First-principles data

| Formula | Case | Functional | Remark | Favored charge state at E_F = E_V of orthorhombic Hf0.5Zr0.5O2 [e] | Equilibrium defect charge state for E_F at the orthorhombic Hf0.5Zr0.5O2 CBM [e] |
|---|---|---|---|---|---|
| O vacancy in the interfacial region of orthorhombic Hf0.5Zr0.5O2(100) on amorphous SiO2 | d = 4.5 Å from interface 1 into the orthorhombic Hf0.5Zr0.5O2 layer, nearest neighbours 2 Hf, 1 Zr | DFT-r2SCAN | one site in one model; shallow levels aren't counted | 2 | 0.00 |